Simulation summary

[r²SCAN+rVV10] K2CuMnCl6 [Pbam]: compression modulus = 35 GPa
[r2SCAN meta-GGA] orthorhombic BeSiN2 [Pna21]: compression modulus = 236 GPa
[r2SCAN meta-GGA] YScIn [Pnma], no spin: compression modulus = 59 GPa
[r²SCAN+rVV10] BiTa7O19 [P-6c2]: compression modulus = 202 GPa
[r²SCAN+rVV10] BiAl2AsO6 [P-3]: compression modulus = 52 GPa
[r2SCAN meta-GGA] LaZrSe2 [R-3m]: compression modulus = 92 GPa
[r²SCAN+rVV10] K2B2O3S [P1]: compression modulus = 33 GPa
[r²SCAN+rVV10] BaSbO2(OH)3 [P-1]: compression modulus = 60 GPa
[r²SCAN+rVV10] NdBi2O4Cl [P4/mmm]: compression modulus = 79 GPa
[r2SCAN meta-GGA] Ti2NbAl [I4/mmm]: compression modulus = 134 GPa
[GGA-PBE] PrPt2Si2 [P4/nmm]: compression modulus = 147 GPa
[r2SCAN meta-GGA] Na3BiMg2O6 [C2/m]: compression modulus = 100 GPa
[r2SCAN meta-GGA] NbCrB4 [P6/mmm]: compression modulus = 252 GPa
[r2SCAN meta-GGA] Rb2Sn(BO3)2 [R-3m]: compression modulus = 76 GPa
[r2SCAN meta-GGA] Li3SbO4 [C2/c]: compression modulus = 79 GPa
[r2SCAN meta-GGA] spinel MgSc2Se4: compression modulus = 63 GPa